Computed values

According to PET-OMat-S (machine-learned potential), AgAu2N (No. 123) has a formation energy of 0.68 eV atom⁻¹.
At the SCAN level, VAlO3 (No. 155) (remark: doubtful: it includes the strain energy of another functional's geometry) shows a formation energy of -3.01 eV atom⁻¹.
At the PBE+D3 level, defect chalcopyrite zinc gallium sulfide (No. 82) shows a formation energy of -0.91 eV atom⁻¹.
At the DFT (PBE) level, dicesium trisulfide (No. 36) (remark: doubtful: it includes the strain energy of another functional's geometry) shows a formation energy of -0.81 eV atom⁻¹.